formula & theory & band offset VBM(GeO2) − VBM(Ge) [eV] & band offset CBM(GeO2) − CBM(Ge) [eV] & lab value \\
\hline
tetragonal GeO2 (100)/cubic Ge (100) junction & r²SCAN+rVV10 with HSE06 band edges & -3.35 & -0.276 & the interface of Ge with GeO2: valence band offset = 3.8 eV (Ge's edge is the higher), conduction band offset = 0.6 eV (GeO2's edge is the higher) \\